DFT results

| compound | symmetry | system | theory | mean radial shift ⟨Δr⟩ of the defect's first neighbours (negative if inward) [Å] | largest displacement of a host atom [Å] |
|---|---|---|---|---|---|
| Sn2SSe | R3m | neutral S-on-Se antisite, 28-atom cell | rVV10 | -0.062 | 0.064 |
| Sc2Au3In | P-3m1 | neutral Au vacancy (next to 6 Au, 3 In and 5 Sc), 36-atom cell | r²SCAN | -0.062 | 0.132 |
| Mg4Pt2GaSi | P-6m2 | neutral Pt_Ga center, 32 atoms per supercell | r²SCAN | 0.146 | 0.146 |
| ZrTiMo2Si4 | Pmm2 | neutral V_Si center (next to 3 Mo, 6 Si, 2 Ti and 1 Zr), 32 atoms per supercell | r²SCAN | -0.016 | 0.359 |
| TiBiAl2O6 | R3 | neutral V_Ti center, 40 atoms per supercell | r²SCAN | 0.261 | 0.432 |
| RhHg2 | P4/mmm | neutral V_Rh center, 24 atoms per supercell | r²SCAN | -0.047 | 0.066 |
| CdHg2Zn3Te6 | Cm | neutral Cd_Hg center (site 2 of 2), 36 atoms per supercell | HSE06 | -0.002 | 0.006 |
| Ta3W2Fe | P4/mmm | neutral Fe_Ta center (8-fold site), 24 atoms per supercell | r²SCAN | -0.038 | 0.039 |